First-principles data

When Ta2CoB2 (space group P4/mbm) is calculated with DFT (PBE), the net spin moment is 0.0 Bohr magnetons per atom.
When strontium azide (space group I4/mcm) is calculated with HSE06 hybrid DFT, the calculated band gap is 4.2 eV.